DFT results

Calculations on neutral N in an interstitial position (Nᵢ) in Ti₅Ir₃ (No. 193) (relative to the pure elements, supercell of 32 atoms) with vdW-DF3-opt1 (remark: doubtful: it includes the strain energy of another functional's geometry) yield an E_f of -3.86 eV.

Calculations on a neutral Cu vacancy (site 3 of 3) in AuCu6Sn5 (P-6m2) (36-atom cell, from the pure elements) with r²SCAN+SOC (remark: doubtful: it includes the strain energy of another functional's geometry) yield an E_f of 0.28 eV.

Calculations on neutral antisite Al on the In sublattice (AlIn) (site 2 of 2) in Sc₃In₂AlN₆ (No. 25) (relative to the pure elements, supercell of 48 atoms) with DFT-PBEsol yield an E_f of -2.34 eV.

With r²SCAN+SOC, we obtain for a neutral C interstitial in YGe (C2/c) (32-atom cell, Ge-rich) (remark: doubtful: it includes the strain energy of another functional's geometry) an E_f of 1.84 eV.

With DFT-r2SCAN, we obtain for neutral Ar in an interstitial position (Arᵢ) in Rb₂TeO₄ (rubidium tellurate) (No. 139) (relative to the pure elements, supercell of 35 atoms) an E_f of 3.32 eV.

With SevenNet-l3i5 (machine-learned potential), we obtain for a neutral O interstitial in BaMg2AgIn (I4mm) (45-atom cell, from the pure elements) an E_f of -3.27 eV.

Calculations on a neutral Se-on-As antisite in K3BiAs6Se12 (P-3) (44-atom cell, from the pure elements) with DFT-PBEsol yield an E_f of 1.18 eV.

With DFT-r2SCAN, we obtain for the neutral Ta vacancy (VTa) (site 2 of 2) in LaAlTa₂O₈ (No. 8) (relative to the pure elements, supercell of 48 atoms) an E_f of 14.58 eV.